* a shorted capacitor of polar (Pca21) Hf0.5Zr0.5O2 (111) between Ru(0001) electrodes, 6 cation planes thick, ordered alloy, hcp Ru strained to fit the film, abrupt single-domain model, polarization counted from cubic fluorite, with Mo in place of the metal of the electrode's first plane at its top interface, polarized away from the top interface, at the interface that the polarization points away from: r2SCAN+rVV10 (remark: not checked against measurements) N<sub>contacts</sub>/A for O(film)–Mo(electrode) 19.9 per nm², shortest O(film)–Mo(electrode) distance 2.18 Å, mean separation of film O and electrode Mo atoms in contact across the interface 2.26 Å, N<sub>contacts</sub>/A for Hf(film)–Mo(electrode) 15.5 per nm², shortest Hf(film)–Mo(electrode) distance 2.96 Å, mean separation of film Hf and electrode Mo atoms in contact across the interface 3.36 Å